compound; method; formation energy per atom [eV per atom]
LT-HfMo2O8; PBEsol; -2.5